DFT results

r2SCAN+rVV10 run on Pm-3m TmTl (100) deposited on P4/nmm tungsten trioxide (001) (remark: this method failed a lab check: work of separation) finished: W_sep = 4.41 J/m^2
r2SCAN+rVV10 with HSE06 band edges run on Cmcm Pd3Te2 (010) deposited on F-43m YNiBi (110) (remark: this method failed a lab check: a barrier's change between two metals on one substrate) finished: Schottky barrier Φ_n = 0.264 eV, Schottky barrier Φ_p = -0.0450 eV
r2SCAN+rVV10 run on Fm-3m barium fluoride (111) deposited on Cm ScAl3N4 (010) [wurtzite (11-20)] finished: W_sep = 1.29 J/m^2, shortest film–substrate distance = 1.80 Å, dipole-induced potential shift at the interface = -1.35 eV
r2SCAN+rVV10 run on P-62m tantalum nitride (10-11) deposited on Fm-3m PtSn2 (111) finished: W_sep = 1.44 J/m^2, shortest film–substrate distance = 2.12 Å, contact potential across the interface = -0.250 eV
r2SCAN+rVV10 run on Ag(111) on In2O3(110) (bixbyite structure) (remark: this method failed a lab check: a work of adhesion's change between two substrates) finished: W_sep = 1.26 J/m^2, W_ad (capped at 2γ_metal) = 1.26 J/m^2, wetting angle = 89.2 °
r2SCAN+rVV10 run on P-6m2 indium monoselenide (0001) deposited on Fm-3m zirconia (111) finished: W_sep = 0.270 J/m^2, shortest film–substrate distance = 3.20 Å, dipole-induced potential shift at the interface = -0.0499 eV
r2SCAN+rVV10 with HSE06 band edges run on film of P-42m AgIn5Se8 (001) on Fd-3m silicon (100) finished: barrier height for holes going from AgIn5Se8 to Si = -0.279 eV, barrier height for electrons going from Si to AgIn5Se8 = -0.213 eV
r2SCAN+rVV10 run on I41/amd Zr9S2 (001) deposited on Fm-3m lithium antimonide (100) (remark: this method failed a lab check: work of separation) finished: W_sep = 1.93 J/m^2
r2SCAN+rVV10 with HSE06 band edges run on P-1 HfZrO4(110) [baddeleyite (110)] on P42/mnm TiO2(100) finished: barrier height for holes going from HfZrO4 to TiO2 = -0.0455 eV, barrier height for electrons going from TiO2 to HfZrO4 = 1.95 eV
r2SCAN+rVV10 run on Fm-3m lanthanum dihydride (111) deposited on Fm-3m copper (100), coincidence cell 3 finished: W_sep = 1.98 J/m^2, shortest film–substrate distance = 1.74 Å, contact potential across the interface = -1.99 eV
r2SCAN+rVV10 with HSE06 band edges run on film of Fm-3m lead telluride (100) on Fm-3m cesium hexachloroplumbate(IV) (100) finished: barrier height for holes going from PbTe to Cs2PbCl6 = 2.28 eV, barrier height for electrons going from Cs2PbCl6 to PbTe = 0.244 eV
r2SCAN run on tantalum disilicide contact to AlGaSb2 (001) finished: interfacial energy per unit area (γ_int) = 1.75 J/m^2
r2SCAN with HSE06 band edges run on LaTc on amorphous SiO2 (remark: a learned potential made the glass; doubtful) finished: Schottky barrier Φ_p = 6.22 eV
r2SCAN+rVV10 run on Fm-3m Cu(111) on C2/m CuNbO3(021) finished: shortest film–substrate distance = 1.98 Å, dipole-induced potential shift at the interface = 0.0880 eV
r2SCAN+rVV10 run on R-3m KPrO2 (0001) deposited on Imma zinc orthostannate (101) [spinel (111)] finished: W_sep = 1.36 J/m^2, shortest film–substrate distance = 1.81 Å, dipole-induced potential shift at the interface = -2.52 eV
r2SCAN run on tantalum disilicide contact to silicon (111) finished: interfacial energy per unit area (γ_int) = 1.82 J/m^2